Computed values

crystal & space group & system & method & remark & result \\
\hline
CaZrIr & P4/nmm & - & PET-OMat-S (machine-learned potential) & - & lowest ω_opt(Γ) (< 0 if imaginary) 73.38 cm-1 \\
ZrMoZn4 & F-43m, No. 216 & +0.5% (111) biaxial strain & DFT (r2SCAN) & - & lowest ω_opt(Γ) (< 0 if imaginary) 102.0 cm-1 \\
ordered In2P0.5Sb0.5Bi & P-4m2, No. 115 & - & hybrid DFT (HSE06) & - & lowest ω_opt(Γ) (< 0 if imaginary) 29.62 cm-1 \\
ordered Ga0.8Al0.2As0.6Sb0.4 & R3m, No. 160 & +2.4% (10-10) biaxial strain & DFT (r2SCAN) & - & lowest ω_opt(Γ) (< 0 if imaginary) 39.27 cm-1 \\
HfRuCoGa & F-43m, No. 216 & - & MACE-MPA-0 (machine-learned potential) & - & lowest ω_opt(Γ) (< 0 if imaginary) 162.1 cm-1 \\
ZrCuSi2 & P4/nmm, No. 129 & - & hybrid DFT (HSE06) & - & lowest ω_opt(Γ) (< 0 if imaginary) 144.0 cm-1 \\
ordered RhZn0.5Mg0.5 & P4/mmm, No. 123 & - & AM05 & - & lowest ω_opt(Γ) (< 0 if imaginary) 141.9 cm-1 \\
ordered Ba0.5Ca0.5Ge2Se5 & P1, No. 1 & - & DFT (PBEsol) & - & lowest ω_opt(Γ) (< 0 if imaginary) 29.91 cm-1 \\
dolomite CaMgC2O6 & R-3, No. 148 & - & DFT (PBEsol) & - & lowest ω_opt(Γ) (< 0 if imaginary) 148.9 cm-1 \\
NiIn2SnBi & P3m1, No. 156 & - & DFT (PBEsol) & - & lowest ω_opt(Γ) (< 0 if imaginary) 58.87 cm-1 \\
Sc4SiSe3 & I4/mmm, No. 139 & +1% [100] uniaxial strain & PET-OMAD-S (machine-learned potential) & - & lowest ω_opt(Γ) (< 0 if imaginary) 89.82 cm-1 \\
CdAl2SiN4 & I-42m, No. 121 & under 10 GPa & hybrid DFT (HSE06) & - & lowest ω_opt(Γ) (< 0 if imaginary) 191.8 cm-1 \\
Bi3SbSe3Te3 & R3m, No. 160 & - & r²SCAN+D3(BJ) & - & lowest ω_opt(Γ) (< 0 if imaginary) 15.99 cm-1 \\
OsSi2 & Fm-3m, No. 225 & at the lattice parameters of FeSi2 & DFT (PBEsol) & - & lowest ω_opt(Γ) (< 0 if imaginary) 390.3 cm-1 \\
KLiO & F-43m, No. 216 & at the lattice parameters of LiAgO & DFT (r2SCAN) & - & lowest ω_opt(Γ) (< 0 if imaginary) 256.6 cm-1 \\
ordered RhCd0.5Zn1.5 & Cmmm, No. 65 & - & hybrid DFT (HSE06) & - & lowest ω_opt(Γ) (< 0 if imaginary) 100.7 cm-1 \\
CaMgZn & I4mm, No. 107 & - & hybrid DFT (HSE06) & doubtful: it relaxed to a cell whose proportions differ from the given one's by over 8% & lowest ω_opt(Γ) (< 0 if imaginary) 138.0 cm-1 \\
Ag4AuSn & C2, No. 5 & -1.2% [001] uniaxial strain & PET-MAD-S 1.6 (machine-learned potential) & - & lowest ω_opt(Γ) (< 0 if imaginary) 59.12 cm-1 \\
ZrNbF6 & Fm-3m & on the lattice of TiNbF6 & DFT (r2SCAN) & - & lowest ω_opt(Γ) (< 0 if imaginary) -98.75 cm-1 \\
BiAsSe & C2/m & at 1 GPa & rVV10 & - & lowest ω_opt(Γ) (< 0 if imaginary) -35.05 cm-1 \\
FePtSi2 & P4/mmm, No. 123 & - & hybrid DFT (HSE06) & - & lowest ω_opt(Γ) (< 0 if imaginary) 45.58 cm-1 \\
Ru2Si & Fm-3m, No. 225 & - & DFT-LDA & - & lowest ω_opt(Γ) (< 0 if imaginary) 194.7 cm-1 \\
ZnS & P3m1, No. 156 & +2% (10-10) biaxial strain & hybrid DFT (HSE06) & - & lowest ω_opt(Γ) (< 0 if imaginary) 27.31 cm-1 \\
Al2C & P-3m1, No. 164 & - & BEEF-vdW & - & lowest ω_opt(Γ) (< 0 if imaginary) 283.1 cm-1 \\
ordered GeSSe0.5Te0.5 & P3m1, No. 156 & at the lattice parameters of Sn2S2SeTe & r²SCAN+rVV10 & - & lowest ω_opt(Γ) (< 0 if imaginary) 17.09 cm-1 \\
CsNaZnS2 & C2/c & - & DFT (PBEsol) & - & lowest ω_opt(Γ) (< 0 if imaginary) 29.44 cm-1; orientationally averaged electronic relative permittivity ε_r,∞ 4.335; isotropically averaged refractive index n(λ → ∞) 2.082 \\
PbSnSSe & P2/m & -1% uniaxial strain along [100] & DFT (PBEsol) & - & lowest ω_opt(Γ) (< 0 if imaginary) -45.07 cm-1 \\
NiZnAl & P42/mmc, No. 131 & - & hybrid DFT (HSE06) & - & lowest ω_opt(Γ) (< 0 if imaginary) 87.52 cm-1 \\
MgCdZn2O4 & R3m & - & DFT (r2SCAN) & - & lowest ω_opt(Γ) (< 0 if imaginary) 44.39 cm-1 \\
SnSiO4 & Cmmm & at 15 GPa & DFT (PBEsol) & - & lowest ω_opt(Γ) (< 0 if imaginary) 84.61 cm-1; lattice thermal conductivity (κ_xx + κ_yy + κ_zz)/3 at room temperature 38.92 W/m-K; average κ_L at room temperature (isotopically pure) 40.65 W/m-K \\
K2Li2TiSe4 & C2/m, No. 12 & - & PET-OMat-S (machine-learned potential) & - & lowest ω_opt(Γ) (< 0 if imaginary) -122.0 cm-1 \\
Sr2CN2F2 & P-3m1 & +1% uniaxial strain along [1-100] & DFT (r2SCAN) & - & lowest ω_opt(Γ) (< 0 if imaginary) 69.28 cm-1 \\